Calculated properties

DFT-LDA run on HfCoAl (P-62m), (10-10) surface, 17.7 Å film (remark: doubtful: it includes the strain energy of another functional's geometry) finished: surface energy σ = 2.66 J m-2
HSE run on Zn3AgBa2Sb4 (C222, no. 21), tin at the antimony position (SnSb) (site 1 of 3), 1 in every 12 substituted finished: DOS within ~0.4 eV of EF = 0.198 states/eV per atom
PET-MAD-S 1.6 (machine-learned potential) run on FrKI2 (R-3m) finished: atomic volume = 53.6 Å³ per atom
r²SCAN run on AlCoMn2 (F-43m, no. 216) finished: a = 5.907 Å [experimental value: a = 5.839 Å (inverse Heusler, arc-melted)]
r2SCAN+D3(BJ)-ATM run on BaVSn2F8 (P-1), (010) surface, 16.5 Å film finished: conduction band minimum below the vacuum level = 2.42 eV
PET-OMAD-S (machine-learned potential) run on Ga2Pd4LaCa(11-20) surface (P-6m2, no. 187), 4.4 Å slab finished: surface energy σ = 0.99 J m-2
HSE run on Ti4MoIr5 (P4/mmm), (110) surface, 8.1 Å film finished: DOS within ~0.2 eV of EF = 0.513 states/eV per atom
GAM run on In2CaTe2S2 (C2, no. 5) finished: hole effective mass mh* harmonically averaged over directions = 1.325 m_0
GGA-PBEsol run on Ir8Fe (I4/mmm, no. 139) finished: atomic volume = 13.7 Å³ per atom
WC run on In5Y4Ba(110) surface (P4/mmm, no. 123), 8.0 Å slab finished: work function = 3.05 eV
r2SCAN+SOC run on RuMoNbC (P-6m2, no. 187), vanadium at the niobium position, 1 in every 8 substituted finished: DOS within ~0.4 eV of EF = 0.598 states/eV per atom
SevenNet-0 (machine-learned potential) run on AlGaFe3 (R-3m, no. 166) finished: elastic tensor component C44 = 32.09 GPa, Poisson's ratio (Hill) = 0.338
vdW-DF3-opt2 run on SnGeO3 (P21/c, no. 14) finished: hole effective mass mh* harmonically averaged over directions = 1.314 m_0
r²SCAN run on TlNi3O6 (C2/m), (010) surface, 16.9 Å film finished: calculated band gap = 0.21 eV
BLYP run on L12 Ir3Nb(311) surface, 5.9 Å slab finished: work function = 3.95 eV
r²SCAN run on InNb2 (I4/mmm, no. 139) finished: a = 3.498 Å, length of lattice vector c = 9.491 Å